Simulation summary

At the r2SCAN+SOC level, Ti2Si5C7 (R3m) (remark: doubtful: it includes the strain energy of another functional's geometry) shows a formation energy of -0.27 eV per atom.

According to WC, Mo4InC2As (P-6m2) has a formation energy of -0.12 eV per atom.

According to PBEsol, Zr5VAu2 (P-4m2) (remark: not the ground state) has a formation energy of -0.30 eV per atom.

At the TM level, Li₃TaSSe₃ (R3m, No. 160) (remark: doubtful: it includes the strain energy of another functional's geometry) shows a formation energy of -1.04 eV per atom.

At the r2SCAN level, K₄AuICl₂ (P2/m, No. 10) shows a formation energy of -1.62 eV per atom.

At the LAK level, K₂CdCl₄ (C2/m, No. 12) (remark: doubtful: it includes the strain energy of another functional's geometry) shows a formation energy of -1.98 eV per atom.

At the PBEsol level, NiAu2Zn (I-4m2) shows a formation energy of -0.11 eV per atom.

According to optB88-vdW, MoRu₃Cu₂ (P4/mmm, No. 123) has a formation energy of 0.28 eV per atom.